Relaxed structures from a DFT study of the gas-phase protolysis Pt(acac)2 + H2O2 → Pt(acac)(OOH) + Hacac; Hacac: acetylacetone (enol), acac: acetylacetonate

They can include metastable forms and fragments. Learned potentials proposed many of the starting structures.

A free molecule (5 C, 8 H, 4 O and 1 Pt atoms, singlet), relaxed in ωB97X-D3(BJ):
18
pbc="F F F"
Pt 0.469 1.427 -1.521
C 0.389 0.863 2.699
H 0.093 0.035 3.355
H -0.21 1.755 2.94
H 1.444 1.118 2.88
C 0.207 0.528 1.24
O 0.559 1.472 0.452
C -0.305 -0.719 0.865
H -0.559 -1.418 1.66
C -0.517 -1.134 -0.461
C -1.079 -2.505 -0.74
H -0.379 -3.057 -1.385
H -2.024 -2.399 -1.296
H -1.259 -3.077 0.179
O -0.273 -0.442 -1.5
O 1.124 3.15 -2.242
O 0.734 2.344 -3.377
H 1.587 2.06 -3.749

The reactants' complex (10 C, 16 H, 6 O and 1 Pt atoms, singlet), relaxed in ωB97X-D3(BJ):
33
pbc="F F F"
Pt -0.237 0.272 0.372
C 2.335 1.061 3.667
H 3.179 0.509 4.099
H 2.671 2.06 3.35
H 1.559 1.204 4.434
C 1.728 0.349 2.483
O 0.761 0.975 1.943
C 2.249 -0.897 2.083
H 3.088 -1.284 2.66
C 1.801 -1.689 1.017
C 2.484 -2.992 0.7
H 2.913 -2.925 -0.311
H 3.271 -3.233 1.425
H 1.735 -3.798 0.685
O 0.824 -1.406 0.238
C -2.904 3.549 -0.1
H -3.344 3.537 0.909
H -3.685 3.771 -0.837
H -2.144 4.345 -0.116
C -2.232 2.223 -0.356
O -1.305 1.945 0.473
C -2.655 1.428 -1.437
H -3.462 1.825 -2.052
C -2.148 0.168 -1.792
C -2.728 -0.578 -2.966
H -3.267 -1.463 -2.592
H -1.908 -0.942 -3.602
H -3.418 0.041 -3.554
O -1.21 -0.457 -1.195
O 2.276 -1.993 -2.528
H 2.231 -1.162 -3.023
O 0.901 -2.38 -2.483
H 0.642 -2.063 -1.594

The reactants' complex (10 C, 16 H, 6 O and 1 Pt atoms, singlet), relaxed in ωB97X-D3(BJ):
33
pbc="F F F"
Pt 0.074 -0.328 -0.284
C 1.731 0.038 3.626
H 2.567 -0.468 4.126
H 1.945 1.113 3.527
H 0.83 -0.06 4.252
C 1.451 -0.538 2.263
O 0.6 0.135 1.581
C 2.085 -1.716 1.85
H 2.786 -2.168 2.55
C 1.88 -2.389 0.63
C 2.606 -3.683 0.363
H 3.208 -3.573 -0.552
H 3.256 -3.977 1.197
H 1.867 -4.476 0.175
O 1.116 -2.019 -0.318
C -1.608 -0.712 -4.171
H -0.668 -0.815 -4.734
H -2.313 -0.096 -4.743
H -2.024 -1.722 -4.041
C -1.305 -0.129 -2.814
O -0.474 -0.809 -2.132
C -1.933 1.067 -2.415
H -2.632 1.515 -3.121
C -1.724 1.753 -1.213
C -2.432 3.056 -0.948
H -1.693 3.873 -0.938
H -2.892 3.02 0.051
H -3.194 3.275 -1.707
O -0.944 1.385 -0.266
O -1.032 2.231 2.696
H -0.588 1.374 2.556
O -0.188 3.092 1.927
H -0.357 2.751 1.029
